Calculated properties

According to r²SCAN, VAg$_2$ (Cmcm, no. 63) (remark: not the ground state) has a magnetic moment per atom of 0.87 μ_B/atom.